Simulation summary

Formula; Symmetry; System; Theory; Remark; Result
acetylacetone (enol) adsorbed on Si0.5Ge0.5(100)-(2×1), with one Cl on each dimer atom; -; coverage 0.82 per nm², intact; r2SCAN+rVV10; one random arrangement of the alloy; "adsorbate charge state from Bader charge analysis (net charge, electron gain negative) 0.02 e; adsorbate-induced shift of the vacuum level -0.21 eV"
atomic H adsorbed on α-cristobalite SiO2(101) with 2.4 OSiMe3 and 2.4 OH per nm²; -; coverage 0.61 per nm²; r2SCAN+rVV10; "one of several forms of this termination; at best metastable, as a reacted form is lower in r2SCAN+rVV10"; "adsorbate charge state from Bader charge analysis (net charge, electron gain negative) 0.02 e; adsorbate-induced shift of the vacuum level 0.00 eV; adsorbate magnetic moment, Hirshfeld spin analysis, magnitude 0.81 μB"
gas-phase dissociation Hf(NH2)2(NMe2) → Hf(NH2)2 + NMe2; -; -; ωB97M-V//ωB97X-D3(BJ); "not checked against measurements; the spin-orbit correction may lower a closed shell slightly too much"; BDE(0 K) 3.70 eV
the reaction Mo(acac)3(g) + 3/2 SiH(CH3)3(g) → Mo(s) + 3 CH3CHCHC(CH3)O(g) + 3/2 SiH2(CH3)2(g) + 3/2 CO2(g); -; acac: acetylacetonate; ωB97M-V with measured sublimation enthalpies; this method missed its lab check; ΔrH(298 K) 2.67 eV
splitting of the Si–Br bond in SiH2(SiH3)–Br (a cluster mimicking Si after halogen-based etching) on reaction with HF under aqueous conditions; -; 3 further explicit waters, etchant at 1 mol/L, associative path; r2SCAN-D4/SMD//B3LYP-D4; "this method missed its lab check; no saddle was found, so a constrained structure stands in for it"; ΔG_TS2 relative to the free reactants (Si-Br breaking, T = 25 °C) 32.6 kJ/mol
hydrogen-covered silicon (001)-2×1 surface with a single subsurface phosphorus atom immediately under the reacting site; -; reaction H* + H* → H2(g) (recombinative desorption) at the two atoms of one dimer (Si-H and Si-H), 2.36 nm² cell; r2SCAN+rVV10; -; "ZPE correction to the barrier -0.17 eV; zero-point correction to ΔE_rxn, to the separated products -0.16 eV"
4H-SiC; -; chromium dopant on a silicon site (Cr_Si), 4H polytype, charge +1, spin 1/2, on the hexagonal site of Si, about C1 symmetry, nucleus: Si with 4 C at 1.87 to 1.91 Å, 3.1 Å from the atom with the most spin, the lower in isotropic coupling's size of 2 such; HSE06; -; "spin density integrated over the atom's Voronoi cell 0.004 electrons; local s-channel spin population (PAW-sphere projection) 0.001 electrons; p-orbital spin population in the atom's PAW sphere 0.003 electrons; d contribution to the site's PAW-sphere spin magnetisation -0.001 electrons"
underdense amorphous InGaZnO4 of density 5.53 g/cm³; -; "In atom (neighbours O at 2.07, 2.15, 2.23, 2.24, 2.25 and 2.34 Å; nearest metal Ga at 3.09 Å; 4.01 Å from the defect) at an O vacancy (charge +1; the missing O was bonded to 2 In and 1 Zn; nearest metals In at 2.1 Å, In at 2.1 Å, Zn at 2.7 Å, Zn at 3.6 Å and Zn at 3.7 Å)"; HSE06 on r2SCAN geometries; "a learned potential made the glass; it may ionize in a larger cell; this form is never the stable one in HSE06"; "l = 0 component of the spin population in the atom's PAW augmentation sphere 0.002 electrons; p-orbital spin population in the atom's PAW sphere -0.001 electrons; net spin of d character in the atom's projector augmented-wave sphere 0.000 electrons"
diamond-cubic Ge; Fd-3m; substitutional phosphorus atom (P_Ge); r2SCAN with HSE06 band edges; this method missed its lab check; "maximum stable charge state 1 e; q_min (lowest stable charge state) 0.00 e"
MgO; Fm-3m; oxygen vacancy (V_O), charge 0, atom: Mg with 5 O at 2.09 to 2.11 Å, 2.1 Å from the defect; r2SCAN ΔSCF; "such values missed their lab check, which had only other elements; the frozen core may make Mg's shifts 10 to 20% too large"; "Mg 2p binding energy shift with respect to the pristine bulk -0.38 eV; initial-state component of the magnesium 2p XPS chemical shift, referenced to the defect-free host 0.01 eV; ΔEB(Mg 2p) due to final-state effects (vs. the pristine host) -0.39 eV"
Si(001)–SiO2 interface model 2; -; "Si atom (bonded to 1 H at 1.49 Å and 3 Si at 2.36 to 2.39 Å; bonded to the added H; 2.5 Å into the Si from the interface) at a regular Si-Si bond with added 2 H (charge 0; 1.3 Å into the Si from the interface) in a stack"; PBEsol ΔSCF on HSE06 geometries; "atoms' shifts narrowly missed their lab check; one small model of the interface; atoms move off their sites; the named bond stays whole, and another breaks; the frozen core made Si's shifts 12% too large in test molecules"; "Si 2p CLS vs. the average BE inside defect-free Si 0.10 eV; Si 2p binding energy shift due to initial-state effects, relative to the line averaged over the silicon interior before the defect is introduced -0.09 eV; screening contribution to the Si 2p binding-energy shift with respect to the average inside the silicon without the defect 0.19 eV"
gas-phase ion-pair formation e⁻ + GaCl(NEt2) → Ga(NEt2)⁺ + Cl⁻ + e⁻; -; -; ωB97M-V//ωB97X-D3(BJ); not checked against measurements; thermochemical onset at 0 K 6.05 eV
free pair of neutral sodium and silver atoms; -; lowest electronic state found, classical scattering by the repulsive part of the potential, Na striking Ag at rest, by laboratory energy; scalar-relativistic r2SCAN; not checked against measurements; "nuclear stopping power per unit atomic number density at 121 eV 124 eV Å²; nuclear stopping power per unit atomic number density at 364 eV 217 eV Å²; nuclear stopping power per unit atomic number density at 1213 eV 357 eV Å²; nuclear stopping power per unit atomic number density at 3639 eV 508 eV Å²"
hexagonal MoTe2; -; indium dopant on a molybdenum site (In_Mo); DD-RSH-CAM; this charge state isn't settled; "nearest-neighbour In–Te distance, charge state -2 2.86 Å; displacement of In from the lattice site in charge state -2 0.12 Å"
the gas-phase dissociation B(OiPr)2⁺ → B(OiPr) + OiPr⁺ (rearranged); -; -; ωB97M-V//ωB97X-D3(BJ); not checked against measurements; ΔE of dissociation at 0 K 3.73 eV
free-standing (111) slab of polar orthorhombic (Pca21) HfO2 with 5 cation layers; -; polar axis c, with 1 × (O replaced by N on the positive face and H⁺ added on the negative face) per 45 Å² cell; r2SCAN on r2SCAN+rVV10 geometries; not checked against measurements; "surface energy per unit area (mean of both faces, relative to the crystal and free NH3 and H2O at 0 K) 1.62 J/m^2; energy with respect to the bulk monoclinic (P21/c) phase and isolated NH3 and H2O molecules at 0 K 515.6 meV per cation; parent-crystal ΔE vs. bulk monoclinic (P21/c) 61.7 meV per cation; total-energy change from the pristine slab per charge pair introduced at the surfaces, with NH3 as reactant and H2O as product (negative = exothermic) 0.657 eV"